Computed values

Crystal & Case & Theory & Remark & BE(Mo 3d5/2) relative to the Fermi edge with single-line experimental calibration [eV] & Mo 3d5/2 relative binding energy (substrate line set to zero) [eV] \\
\hline
Mo(110) surface with a 1/2 ML (2×1) oxygen overlayer in threefold sites & surface Mo atom (bonded to H, O and 10 Mo; 1.2 Å below the adsorbate-free surface's top heavy atom) beside reacted BuSH (split into C4H9S (on Mo) and H (on Mo)), θ = 0.89 nm⁻² & RPBE ΔSCF on r2SCAN+rVV10 geometries & its lab check passed, but had no case like this; other products may be lower & 228.03 & 0.13 \\